Calculated properties

| Compound | System | Method | Remark | Result |
|---|---|---|---|---|
| the aqueous cleavage of the Si-Si bond of Si(GeH3)2(OH)-SiH3 (a cluster model of SiGe) by F⁻ | 3 further explicit waters, etchant at 1 mol/L, an alternative to the lowest path found, associative path | ωB97M-V/SMD//B3LYP-D4 | this method missed its lab check | ΔG‡(25 °C, largest rise from reactants or any earlier minimum) 69.6 kJ mol⁻¹ |
| neutral aqueous hydrolysis of Si(SiH3)(OH)2-H (a molecular model of silicon) at the Si–H bond | 3 further explicit waters, in pure water, associative path | ωB97M-V/SMD//B3LYP-D4 | this method missed its lab check | ΔG‡(25 °C, largest rise from reactants or any earlier minimum) 96.8 kJ mol⁻¹; log10 of the pseudo-first-order Eyring rate constant per bond in s⁻¹ at 25 °C in pure water -4.2 |
| HCl-induced splitting of Si(OH)F2-OSiH3 (SiO2 model cluster) at its Si–O bond under aqueous conditions | 3 further explicit waters, etchant at 1 mol/L, its parts already together, an alternative to the lowest path found, associative path | ωB97M-V/SMD//B3LYP-D4 | this method missed its lab check | ΔG‡(25 °C, largest rise from reactants or any earlier minimum) 82.7 kJ mol⁻¹ |
| aqueous cleavage of the Si-C bond of Si(OH)3-C≡CH (a cluster model of a low-k film, as made or after a plasma) by water | 3 further explicit waters, in pure water, an alternative to the lowest path found, associative path | DLPNO-CCSD(T)/CBS//B3LYP-D4 plus ωB97M-V/SMD solvation | this method missed its lab check | ΔG‡(25 °C, largest rise from reactants or any earlier minimum) 118.3 kJ mol⁻¹ |
| cleavage of the Ge–O bond by aqueous OH⁻ in the Ge(OH)3-OGe(OH)3 cluster model of GeO2 | 3 further explicit waters, etchant at 1 mol/L, associative path | ωB97M-V/SMD//B3LYP-D4 | this method missed its lab check | ΔG‡(25 °C, largest rise from reactants or any earlier minimum) 39.3 kJ mol⁻¹; log10 of the reaction rate per bond in 1/s from the Eyring equation at 25 °C with 1 M etchant 5.9 |
| AcOOH-mediated oxidation of the silicon model compound SiH(SiH3)2–SiH3 at its Si–Si bond in water | 3 further explicit waters, etchant at 1 mol/L, one-step oxidation | LC-ωPBE-D3(BJ)/SMD//B3LYP-D4 | this method missed its lab check | ΔG‡(25 °C, largest rise from reactants or any earlier minimum) 125.2 kJ mol⁻¹; log10 of the reaction rate per bond in 1/s from the Eyring equation at 25 °C with 1 M etchant -9.1 |
| aqueous VO(OH)2-OVO(OH)2 + HF + H3O⁺ reaction (V–O cleavage, V2O5 cluster model) | 3 further explicit waters, etchant at 1 mol/L, its parts already together, a path on which the metal first binds the new group | ωB97M-V/SMD//B3LYP-D4 | this method missed its lab check; the metal has fewer neighbors than in many solids, so may react far more easily than its film; the metal may hold too few waters; ωB97M-V's barriers on metals are below measured ones; forms with a further bridge, which can be much lower, were left out | ΔG‡(25 °C, largest rise from reactants or any earlier minimum) 44.8 kJ mol⁻¹; decadic logarithm of the Eyring–Polanyi rate per bond in s⁻¹ at 25 °C with the pre-formed etchant complex at 1 mol dm⁻³ 4.9 |
| cleavage of the Si–N bond by aqueous HF2⁻ in the Si(OH)3-NHCH3 cluster model of SiCN | 3 further explicit waters, etchant at 1 mol/L, associative path | ωB97M-V/SMD//B3LYP-D4 | this method missed its lab check; ωB97M-V's Si-N barriers are far below those from measured etch rates | ΔG‡(25 °C, largest rise from reactants or any earlier minimum) 22.0 kJ mol⁻¹; log10 of the reaction rate per bond in 1/s from the Eyring equation at 25 °C with 1 M etchant 8.9; log k2 (Eyring, per bond, k2 in M⁻¹ s⁻¹, 25 °C, infinite dilution) 9.0 |
| NH3-induced splitting of Ge(SiH3)(OH)2-SiH3 (SiGe model cluster) at its Ge–Si bond under aqueous conditions | 3 further explicit waters, etchant at 1 mol/L, direct path with no adduct | r²SCAN-D4/SMD//B3LYP-D4 | this method missed its lab check; ωB97M-V's barriers for Ge and SiGe are far above those from measured etch rates | ΔG‡(25 °C, largest rise from reactants or any earlier minimum) 137.0 kJ mol⁻¹; log10 of the reaction rate per bond in 1/s from the Eyring equation at 25 °C with 1 M etchant -11.2 |
| the aqueous oxidation of the Si-Si bond of SiH2(SiH3)-SiH3 (a cluster model of silicon) by H2O2 with NH3 | 3 further explicit waters, etchant at 1 mol/L, its parts already together, an alternative to the lowest path found, one-step oxidation | ωB97M-V/SMD//B3LYP-D4 | this method missed its lab check | ΔG‡(25 °C, largest rise from reactants or any earlier minimum) 87.5 kJ mol⁻¹ |
| Si(OH)2F–OSiH3 + H2O (aqueous Si–O cleavage assisted by H3PO4, SiO2 cluster model) | 3 further explicit waters, etchant at 1 mol/L, associative path | ωB97M-V/C-PCM//B3LYP-D4 | this method missed its lab check | ΔG‡(25 °C, largest rise from reactants or any earlier minimum) 62.4 kJ mol⁻¹; log10 of the reaction rate per bond in 1/s from the Eyring equation at 25 °C with 1 M etchant 1.9 |
| Si(OH)3–CH3 + OH⁻(aq) (Si–C cleavage, low-k SiCOH cluster model) | 3 further explicit waters, etchant at 1 mol/L, associative path | LC-ωPBE-D3(BJ)/SMD//B3LYP-D4 | this method missed its lab check | ΔG‡(25 °C, largest rise from reactants or any earlier minimum) 142.1 kJ mol⁻¹; log10 of the reaction rate per bond in 1/s from the Eyring equation at 25 °C with 1 M etchant -12.1 |
| EDA-assisted Si–Si hydrolysis step in aqueous silicon etching (cluster model SiH2(SiH3)-SiH3) | 3 further explicit waters, etchant at 1 mol/L, associative path | PBE0-D3(BJ)/SMD//B3LYP-D4 | this method missed its lab check | ΔG‡(25 °C, largest rise from reactants or any earlier minimum) 72.7 kJ mol⁻¹; log10 of the reaction rate per bond in 1/s from the Eyring equation at 25 °C with 1 M etchant 0.1 |
| aqueous cleavage of the Si-H bond of Si(BH3⁻)(SiH3)(OH)-H (a cluster model of silicon with boron) by water | 3 further explicit waters, in pure water, an alternative to the lowest path found, dissociative path | LC-ωPBE-D3(BJ)/SMD//B3LYP-D4 | this method missed its lab check; rough, as a constrained structure stands in for a saddle | ΔG‡(25 °C, largest rise from reactants or any earlier minimum) 155.7 kJ mol⁻¹ |
| Si–O bond cleavage in Si(OH)3-OAl(OH)2(H2O) (aluminum silicate cluster model) by HF in aqueous solution | 3 further explicit waters, etchant at 1 mol/L, an alternative to the lowest path found, associative path | LC-ωPBE-D3(BJ)/SMD//B3LYP-D4 | this method missed its lab check; the metal has fewer neighbors than in many solids, so may react far more easily than its film; the metal may hold too few waters; forms with a further bridge, which can be much lower, were left out | ΔG‡(25 °C, largest rise from reactants or any earlier minimum) 71.8 kJ mol⁻¹ |
| aqueous cleavage of the Sn-O bond of Sn(OH)3-OIn(OH)2(H2O) (a cluster model of an oxide of In, Ga, Zn or Sn, such as IGZO or ITO) by HF2⁻ | 3 further explicit waters, etchant at 1 mol/L, a path on which the metal first binds the new group | ωB97M-V/SMD//B3LYP-D4 | this method missed its lab check; the metal has fewer neighbors than in many solids, so may react far more easily than its film; the metal may hold too few waters; ωB97M-V's barriers on metals are below measured ones; forms with a further bridge, which can be much lower, were left out | ΔG‡(25 °C, largest rise from reactants or any earlier minimum) 54.1 kJ mol⁻¹; log10 of the reaction rate per bond in 1/s from the Eyring equation at 25 °C with 1 M etchant 3.3 |
| Ge(GeH3)3–H + HF reaction in water (Ge–H cleavage, germanium cluster model) | 3 further explicit waters, etchant at 1 mol/L, direct path with no adduct | ωB97M-V/SMD//B3LYP-D4 | this method missed its lab check; ωB97M-V's barriers for Ge and SiGe are far above those from measured etch rates | ΔG‡(25 °C, largest rise from reactants or any earlier minimum) 148.5 kJ mol⁻¹; log10 of the reaction rate per bond in 1/s from the Eyring equation at 25 °C with 1 M etchant -13.2; log k2 (Eyring, per bond, k2 in M⁻¹ s⁻¹, 25 °C, infinite dilution) -13.2 |
| Si-C cleavage by HF2⁻(aq) in Si(OH)3-CH2CH2SiH3 (cluster model for SiC or SiCO) | 3 further explicit waters, etchant at 1 mol/L, direct path with no adduct | ωB97M-V/C-PCM//B3LYP-D4 | this method missed its lab check | ΔG‡(25 °C, largest rise from reactants or any earlier minimum) 165.2 kJ mol⁻¹; log10 of the reaction rate per bond in 1/s from the Eyring equation at 25 °C with 1 M etchant -16.1 |
| Ga-P bond oxidation in an aqueous medium with Cl2 as the oxidizing agent (GaP represented by a Ga(OH)2(H2O)-PH2 cluster) | 3 further explicit waters, etchant at 1 mol/L, multistep oxidation | PBE0-D3(BJ)/SMD//B3LYP-D4 | this method missed its lab check; rough, as its top isn't a saddle; the metal has fewer neighbors than in many solids, so may react far more easily than its film; the metal may hold too few waters; ωB97M-V's barriers on metals are below measured ones | ΔG‡(25 °C, largest rise from reactants or any earlier minimum) 9.3 kJ mol⁻¹; log10 of the reaction rate per bond in 1/s from the Eyring equation at 25 °C with 1 M etchant 11.2 |
| aqueous-phase silicon–nitrogen bond scission by two HF in silicon nitride modeled as the Si(OH)3-NHSiH3 cluster | 3 further explicit waters, etchant at 1 mol/L, its parts already together, associative path | PBE0-D3(BJ)/SMD//B3LYP-D4 | this method missed its lab check; ωB97M-V's Si-N barriers are far below those from measured etch rates | ΔG‡(25 °C, largest rise from reactants or any earlier minimum) 38.1 kJ mol⁻¹; decadic logarithm of the Eyring–Polanyi rate per bond in s⁻¹ at 25 °C with the pre-formed etchant complex at 1 mol dm⁻³ 6.1 |
| cleavage of the Si–N bond by aqueous OH⁻ in the Si(OH)3-NHSi(CH3)3 cluster model of SiCN | 3 further explicit waters, etchant at 1 mol/L, an alternative to the lowest path found, associative path | ωB97M-V/C-PCM//B3LYP-D4 | this method missed its lab check; ωB97M-V's Si-N barriers are far below those from measured etch rates | ΔG‡(25 °C, largest rise from reactants or any earlier minimum) 60.7 kJ mol⁻¹ |
| the aqueous cleavage of the Si-N bond of SiF3-NHSiH3 (a cluster model of silicon nitride) by water (helped by F⁻) | 3 further explicit waters, etchant at 1 mol/L, associative path | LC-ωPBE-D3(BJ)/SMD//B3LYP-D4 | this method missed its lab check; another path, with a much lower barrier, may be taken instead; ωB97M-V's Si-N barriers are far below those from measured etch rates | ΔG‡(25 °C, largest rise from reactants or any earlier minimum) 71.4 kJ mol⁻¹; log10 of the reaction rate per bond in 1/s from the Eyring equation at 25 °C with 1 M etchant 0.3 |
| aqueous cleavage of the Si-O bond of Si(OCH3)2(CH=CH2)-OCH3 by acid hydrolysis with H3O⁺ | 3 further explicit waters, etchant at 1 mol/L, associative path | r²SCAN-D4/SMD//B3LYP-D4 | this method missed its lab check; probably too high, as the hydronium must stay beside the bond | ΔG‡(25 °C, largest rise from reactants or any earlier minimum) 77.9 kJ mol⁻¹; log10 of the reaction rate per bond in 1/s from the Eyring equation at 25 °C with 1 M etchant -0.9 |
| OH⁻-induced Si–Si cleavage of Si(SiH3)F2-SiH3 in water (cluster model for Si) | 3 further explicit waters, etchant at 1 mol/L, associative path | DLPNO-CCSD(T)/CBS//B3LYP-D4 plus ωB97M-V/SMD solvation | this method missed its lab check | ΔG‡(25 °C, largest rise from reactants or any earlier minimum) 44.6 kJ mol⁻¹; log10 of the reaction rate per bond in 1/s from the Eyring equation at 25 °C with 1 M etchant 5.0 |
| HF-induced splitting of Si(OSiH3)(OH)2-OSiH3 (SiO2 model cluster) at its Si–O bond under aqueous conditions | 2 further explicit waters, etchant at 1 mol/L, associative path | ωB97M-V/SMD//B3LYP-D4 | this method missed its lab check | ΔG‡(25 °C, largest rise from reactants or any earlier minimum) 65.0 kJ mol⁻¹; log10 of the reaction rate per bond in 1/s from the Eyring equation at 25 °C with 1 M etchant 1.4; log k2 (Eyring, per bond, k2 in M⁻¹ s⁻¹, 25 °C, infinite dilution) 1.4 |
| H3O⁺-assisted cleavage of the Si-Si bond in the silicon model cluster Si(OH)3-SiH3 by HF in water | 3 further explicit waters, etchant at 1 mol/L, its parts already together, associative path | ωB97M-V/C-PCM//B3LYP-D4 | this method missed its lab check | ΔG‡(25 °C, largest rise from reactants or any earlier minimum) 119.4 kJ mol⁻¹; decadic logarithm of the Eyring–Polanyi rate per bond in s⁻¹ at 25 °C with the pre-formed etchant complex at 1 mol dm⁻³ -8.1 |
| F⁻ attack on SiH(OH)2–OSiH3 (molecular model of hydrogen silsesquioxane) in water with cleavage of the Si–O bond | 3 further explicit waters, etchant at 1 mol/L, associative path | DLPNO-CCSD(T)/CBS//B3LYP-D4 plus ωB97M-V/SMD solvation | this method missed its lab check | ΔG‡(25 °C, largest rise from reactants or any earlier minimum) 55.3 kJ mol⁻¹; log10 of the reaction rate per bond in 1/s from the Eyring equation at 25 °C with 1 M etchant 3.1 |
| the aqueous cleavage of the Al-N bond of Al(OH)2(H2O)-NHAl(OH)2(H2O) (a cluster model of AlN) by Cl⁻ | 3 further explicit waters, etchant at 1 mol/L, a path on which the metal first binds the new group | r²SCAN-D4/SMD//B3LYP-D4 | this method missed its lab check; the metal has fewer neighbors than in many solids, so may react far more easily than its film; the metal may hold too few waters; ωB97M-V's barriers on metals are below measured ones; forms with a further bridge, which can be much lower, were left out | ΔG‡(25 °C, largest rise from reactants or any earlier minimum) 55.4 kJ mol⁻¹; log10 of the reaction rate per bond in 1/s from the Eyring equation at 25 °C with 1 M etchant 3.1 |
| aqueous-phase acidic hydrolysis of the silicon–nitrogen bond by H3O⁺ in silicon nitride modeled as the Si(NH2)2F-NHSiH3 cluster | 6 further explicit waters, etchant at 1 mol/L, an alternative to the lowest path found, associative path | ωB97M-V/C-PCM//B3LYP-D4 | this method missed its lab check; ωB97M-V's Si-N barriers are far below those from measured etch rates | ΔG‡(25 °C, largest rise from reactants or any earlier minimum) 45.8 kJ mol⁻¹ |
| H3O⁺-assisted cleavage of the Si-N bond in SiH(NH2)2-NHSiH3 (a model cluster for hydrogen-rich silicon nitride or polysilazane) by aqueous HF | 3 further explicit waters, etchant at 1 mol/L, its parts already together, a second alternative to the lowest path found, associative path | PBE0-D3(BJ)/SMD//B3LYP-D4 | this method missed its lab check; ωB97M-V's Si-N barriers are far below those from measured etch rates | ΔG‡(25 °C, largest rise from reactants or any earlier minimum) 34.7 kJ mol⁻¹ |
| the aqueous cleavage of the Si-O bond of Si(OH)3-OSi(OH)3 (a cluster model of SiO2) by acid hydrolysis with H3O⁺ | 4 further explicit waters, etchant at 1 mol/L, an alternative to the lowest path found, associative path | r²SCAN-D4/SMD//B3LYP-D4 | this method missed its lab check; probably too high, as the hydronium must stay beside the bond | ΔG‡(25 °C, largest rise from reactants or any earlier minimum) 76.8 kJ mol⁻¹ |
| aqueous cleavage of the Sn-O bond of Sn(OH)3-OGa(OH)2(H2O) (a cluster model of an oxide of In, Ga, Zn or Sn, such as IGZO or ITO) by water | 3 further explicit waters, in pure water, hydrolysis | r²SCAN-D4/SMD//B3LYP-D4 | this method missed its lab check; the metal has fewer neighbors than in many solids, so may react far more easily than its film; the metal may hold too few waters; ωB97M-V's barriers on metals are below measured ones; forms with a further bridge, which can be much lower, were left out | ΔG‡(25 °C, largest rise from reactants or any earlier minimum) 43.5 kJ mol⁻¹; log10 of the pseudo-first-order Eyring rate constant per bond in s⁻¹ at 25 °C in pure water 5.2 |